- the aqueous oxidation of the Si-H bond of Si(GeH3)3-H (a cluster model of SiGe) by ClO⁻, 3 further explicit waters, etchant at 1 mol/L, multistep oxidation: ωB97M-V/C-PCM//B3LYP-D4 (remark: this method missed its lab check; the change with temperature is unreliable; only the oxidant's O transfer was searched, and its Cl transfer may be much faster) log10 of the per-bond transition state theory rate in s⁻¹ at 80 °C in 1 M etchant -2.3
- amorphous In-Zn mixed oxide with a molar In-to-Zn ratio of 2:1, O atom (neighbours In at 2.04 Å (which has 5 O), In at 2.10 Å (5 O), In at 2.10 Å (5 O); 3.03 Å from the defect) at an O vacancy (charge +2; the missing O was bonded to 4 In and 1 Zn; nearest metals Zn at 2.3 Å, In at 2.4 Å, In at 2.4 Å, In at 2.5 Å and In at 2.8 Å), broadened by 1 eV, energy scale aligned to the experimental peak of ZnO: LAK with a full core hole on r2SCAN geometries (remark: such values missed their lab check; a learned potential made the glass; includes a lasting rearrangement of the glass) O K-edge absorption onset at a cross section of 0.25 Mb 530.95 eV, O K-edge XAS centroid (528–548 eV) 538.51 eV, O K-edge XANES peak energy (peak 1 of 4) 532.3 eV, O K-edge XAS peak position (peak 2 of 4) 537.5 eV, position of the 3rd of 4 oxygen K-edge X-ray absorption peaks 541.5 eV, E_peak (O K-edge XAS, peak 4 of 4) 545.3 eV
- [Ru(NO3)2(OH)(H2O)3]⁰(aq), octahedral, doublet, ligand bound by 2 O; ligand, in any protonation state: nitrate: B3LYP-D4/C-PCM with no outer waters O-H bond distance (most positive H) 0.974 Å, zero-point energy 325.0 kJ mol⁻¹, ligancy of Ru 6
- COOH(ads) on Rh(111) with an initial acetylacetonate coverage of 1.3 per nm², 1.57 nm² cell, acac: acetylacetonate: RPBE//rev-vdW-DF2 (remark: the same calculation in rev-vdW-DF2 missed its lab check on clean surfaces; the clean surface's cell may differ in width) change in adsorbate binding energy from the clean surface (positive = weakened, negative = strengthened) -0.11 eV
- orthorhombic InPd2 [Pnma, No. 62]: LAK (remark: not checked against measurements) spin-summed Fermi surface area 24.2 Å⁻², ⟨v_F⟩ 7.68 ×10⁵ m/s, N(E_F) 0.387 states/(eV atom)
- cubic ZnS, interstitial manganese atom, μ_i = μ_i(pure element) for every species: rev-vdW-DF2 with HSE06 band edges (remark: a lower state may be missing; not checked against measurements) formation energy with the Fermi level at midgap 2.20 eV, preferred defect charge q with the electron chemical potential at mid-gap 2 e
- an O vacancy with added N near the interface of amorphous SiO2 on amorphous InGaZnO4, 5.6 Å into the amorphous SiO2 from interface 1: HSE06 (remark: one site in one model; a metastable level; the passivant doesn't stay bonded at the defect; includes a wider rearrangement of the stack; an unsure charge correction; its depth differs with its charge; this method missed its lab check) +5/+4 trap level above the valence band edge of amorphous InGaZnO4 0.39 eV
- Si(110) slab with H atoms on the remaining surface sites, band of the Si-Si stretch of SiH3 bonded to Si (mixed with the Si-Si stretch of SiH2 bonded to two Si; motion of the slab's own bonds; one mode per cell) at the reacting site before the step Si2H5* → SiH* + SiH4(g) (at two bonded surface atoms (Si-Si2H5 and Si-H)), in-plane cell area of 1.3 nm²: r2SCAN+rVV10 (remark: less sure, as it couples to atoms that were held) relative weight of the specified vibration in the band 58 %
- HfO2 on SiO2 (both amorphous), O atom (bonded to 1 Si at 1.62 Å and 1 Hf at 1.96 Å with an angle of 141°; 3.8 Å from the defect's centre; 0.7 Å into the amorphous SiO2 from the interface) at interstitial O (charge -2; 1.1 Å into the amorphous HfO2 from the interface) in a stack: PBEsol ΔSCF on HSE06 geometries (remark: atoms' shifts narrowly missed their lab check; one small model of the interface; includes this model's interface dipole) oxygen 1s binding energy minus its average over the interior of the amorphous HfO2 lacking the defect 0.17 eV, initial-state component of the O 1s binding-energy shift, referenced to the average peak position inside the pristine a-HfO2 -0.55 eV, O 1s binding energy shift arising from final-state effects, relative to the average line inside the amorphous HfO2 in the absence of the defect 0.72 eV
- 4H-SiC, interstitial arsenic atom, 4H polytype, neutral, 1 unpaired electron, direction-averaged: r2SCAN + T-matrix and Boltzmann transport (remark: this method missed its lab check; leaves out scattering by the defect's spin or reorientation) defect concentration n_d that lowers κ_L by 10% at 300 K 1.5e+18 cm⁻³, defect concentration n_d that lowers κ_L by 50% at 300 K 3.1e+19 cm⁻³
- w-AlN, lithium–titanium complex (Li_Al–Ti_Al), charge 0, spin 1/2, about Cs symmetry, nucleus: N with 4 Al at 1.89 to 1.91 Å, 2.88 Å from the atom with the most spin, mean of 2 alike: PBEsol on HSE06 geometries ¹⁴N isotropic hyperfine coupling constant 2.40 MHz, dipolar hyperfine coupling T of ¹⁴N (A∥ = A_iso + 2T) 2.59 MHz, ¹⁴N NQCC 0.23 MHz, spin density integrated over the atom's Voronoi cell 0.049 electrons
- alpha-Al2O3 [R-3c, No. 167], aluminum-site ruthenium, charge +1, spin 1, about C1 symmetry, nucleus: O with 3 Al at 1.88 to 2.05 Å and 1 Ru at 1.99 Å, 1.99 Å from the atom with the most spin: HSE06 Fermi contact hyperfine coupling a_iso of ¹⁷O -1.65 MHz, anisotropic ¹⁷O hyperfine coupling constant b (A∥ = a + 2b) -3.75 MHz, ¹⁷O quadrupolar coupling constant C_Q 3.54 MHz, asymmetry parameter η 0.82, spin density integrated over the atom's Voronoi cell 0.032 electrons, integrated p spin density inside the atomic PAW sphere 0.017 electrons